DFT results

r²SCAN+D3(BJ) run on As₂SeTe₂ (R-3m), 2D slab, layer count 1 finished: ionization potential (IP) = 4.98 eV
DFT (r2SCAN) run on F₆Pb₂Sr (Immm), (001)-oriented surface, film 18.6 angstroms in thickness finished: ionization potential (IP) = 6.49 eV
DFT (PBEsol) run on Ba₂N₃Ta (C2/c), (001)-oriented surface, film 19.7 angstroms in thickness finished: ionization potential (IP) = 3.70 eV
DFT (r2SCAN) run on As₂CaY₂ (P4/mbm), (101)-oriented surface, film 10.5 angstroms in thickness finished: ionization potential (IP) = 3.07 eV
DFT (r2SCAN) run on S₃Sr (Aea2), (010)-oriented surface, film 8.1 angstroms in thickness finished: ionization potential (IP) = 5.19 eV
r²SCAN+SOC run on F₃InTl (C2/m), (110)-oriented surface, film 12.5 angstroms in thickness finished: ionization potential (IP) = 6.05 eV
DFT (r2SCAN) run on As₂In₅PSb₂ (I-4m2), (100)-oriented surface, film 6.6 angstroms in thickness finished: ionization potential (IP) = 4.79 eV
PBEsol+D3(BJ) run on CuH₂K (C2/m), (110)-oriented surface, film 4.2 angstroms in thickness finished: ionization potential (IP) = 3.45 eV
DFT-LDA run on BiIn3Te6, sheet finished: ionization potential (IP) = 4.75 eV
DFT (PBEsol) run on Se₃TaTl (Pnma), (010)-oriented surface, film 3.6 angstroms in thickness finished: ionization potential (IP) = 5.99 eV
DFT (r2SCAN) run on BaO₆RhTe, slab model of the (11-20) surface, ≈8-Å-thick layer with the outermost O substituted by Se, indices in the ordered crystal's lattice basis (remark: doubtful: the cell isn't fully relaxed) finished: ionization potential (IP) = 5.58 eV
HISS run on GaInSSe (Pmn2₁), (100)-oriented surface, film 9.7 angstroms in thickness finished: ionization potential (IP) = 6.41 eV
r²SCAN+D4+SOC run on Al₂AsBP₂ (I-4m2), (100)-oriented surface, film 7.3 angstroms in thickness finished: ionization potential (IP) = 5.11 eV
HSE12s+SOC run on HgO₂Rb₂ (I4/mmm), (110)-oriented surface, film 8.7 angstroms in thickness finished: ionization potential (IP) = 4.88 eV
LAK run on AlIn₂NP₂ (Imm2), (100)-oriented surface, film 9.4 angstroms in thickness finished: ionization potential (IP) = 5.30 eV
HSEsol run on CaPZn (C2/m), (110)-oriented surface, film 3.7 angstroms in thickness finished: ionization potential (IP) = 4.27 eV
r²SCAN+rVV10 run on BiBr₆CsLi₂ (R-3), (11-20)-oriented surface, film 6.9 angstroms in thickness finished: ionization potential (IP) = 6.87 eV
hybrid DFT (HSE06) run on Pb₃SeSn₂Te₄ (I4/mmm), (110)-oriented surface, film 9.5 angstroms in thickness finished: ionization potential (IP) = 4.47 eV
DFT (r2SCAN) run on AsOY (Imm2), (100)-oriented surface, film 3.9 angstroms in thickness finished: ionization potential (IP) = 4.15 eV
r²SCAN+D3(BJ) run on AsGaIn₃Sb₃ (R3m), (11-20)-oriented surface, film 6.7 angstroms in thickness finished: ionization potential (IP) = 4.88 eV
r²SCAN+rVV10 run on ZnMoF6 (R-3), (11-20) surface, 5.2 Å film finished: ionization potential (IP) = 6.44 eV
DFT (PBEsol) run on orthorhombic CaO₃Zr, (001)-oriented surface, film 5.6 angstroms in thickness finished: ionization potential (IP) = 5.65 eV
hybrid DFT (HSE06) run on AsNSr₂Zn (P2₁/m), (010)-oriented surface, film 6.0 angstroms in thickness finished: ionization potential (IP) = 3.85 eV
hybrid DFT (HSE06) run on ClEuO₃Ti, slab model of the (100) surface, ca. 9 Å thick, outermost oxygen exchanged for selenium finished: ionization potential (IP) = 6.80 eV
DFT (r2SCAN) run on La₂O₆VZn (R-3), (11-20)-oriented surface, film 8.4 angstroms in thickness finished: ionization potential (IP) = 4.29 eV
HSE06@PBE run on LaLuO3 (P3m1), (11-20) surface, 5.6 Å film finished: ionization potential (IP) = 5.32 eV
DFT-LDA run on YAgS2 (C2/m), (110) surface, 11.5 Å film finished: ionization potential (IP) = 5.69 eV
DFT-LDA run on Al₅PSb₄ (R3m), (11-20)-oriented surface, film 8.5 angstroms in thickness finished: ionization potential (IP) = 5.05 eV
DFT (PBEsol) run on Mg₂S₃Te₂Zn₃ (R3m), (11-20)-oriented surface, film 4.1 angstroms in thickness finished: ionization potential (IP) = 5.97 eV
DFT-LDA run on In₂Sb₄SnZn (I-42m), (100)-oriented surface, film 12.8 angstroms in thickness finished: ionization potential (IP) = 4.90 eV
TM run on CuO₄S, neutral V_O defect (2-fold site) in a sheet, calculated in a cell of 24 atoms (remark: doubtful) finished: ionization potential (IP) = 7.30 eV
r²SCAN+rVV10 run on HgTe₂Zn (I-42d), (110)-oriented surface, film 13.4 angstroms in thickness finished: ionization potential (IP) = 5.24 eV